Simulation summary

- silver copper sulfide in Ima2: r²SCAN+D3(BJ) density 6.027 g/cm³, mean distance to the nearest neighbour 2.282 Å, lattice constant a 7.605 Å, lattice constant b 8.033 Å, lattice constant c 7.341 Å, mean distance from the Cu site to its 2 nearest neighbours 2.227 Å; vs experimental value: AgCuS (stromeyerite, Cmcm): density 6.194 g/cm³ (X-ray density)
- inverse spinel magnesium orthotitanate in Imma, under biaxial strain of -1.5% in the (010) plane: MACE-MPA-0 (machine-learned potential) energy relative to the unstrained cell 4.801 meV/atom, mean in-plane stress, positive in tension -4.694 GPa
- Zn3CdS2Se2 in Cmm2, lattice parameters set to PbZn3S2Se2 values: GGA-PBEsol transverse speed of sound in a polycrystal 2.188 km/s, elastic Debye temperature 254.8 K
- PbCd3S4 in Pm-3m: LDA computed band gap 0.00 eV